{"compound": "orthorhombic Ge1 Hf1", "space_group": "Cmcm", "method": "DFT (r2SCAN)", "lattice constant a [Å]": 3.753, "lattice constant b [Å]": 10.02, "lattice constant c [Å]": 3.854, "density [g/cm³]": 11.51, "mean distance to the nearest neighbour [Å]": 2.659}
{"compound": "tetragonal Ge1 In3", "space_group": "I4/mmm", "method": "DFT (PBEsol)", "calculated band gap [eV]": 0.0}